Computed values

Calculations on ScSiBi4 [P4/nmm, #129] with r2SCAN+rVV10 yield a calculated density of 8.71 g/cc, an E_hull (compound itself excluded from the hull) of 219 meV atom⁻¹, an atomisation energy per atom of 3.28 eV per atom and an electronic density of states at the Fermi level N(E_F) of 0.50 per eV per atom.
With r2SCAN+U, we obtain for BaV3(PO4)2F2 [C2, #5] a calculated density of 4.26 g/cc.
With r2SCAN+U, we obtain for CuO2 [Pa-3] a calculated density of 5.88 g/cc and an E_hull (compound itself excluded from the hull) of 396 meV atom⁻¹.
With r2SCAN+rVV10, we obtain for Co3Ga2 [I4/mmm, #139] a calculated density of 9.10 g/cc, an E_hull (compound itself excluded from the hull) of 42 meV atom⁻¹, an atomisation energy per atom of 4.33 eV per atom and an electronic density of states at the Fermi level N(E_F) of 0.55 per eV per atom.